PBEsol run on Lu1 Pt1 Ta1 Zn1 (space group P4mm, no. 99), on the lattice of ZrTaPtZn finished: DOS near E_F (about ±0.2 eV) = 0.802 states/eV per atom, mean Fermi speed = 3.876 10⁵ m/s
MACE-MPA-0+D3(BJ) (machine-learned potential) run on Ge1 O4 Zr1 (space group Pmn2₁, no. 31) finished: lowest zone-center optical phonon frequency (negative if imaginary) = 97.01 cm-1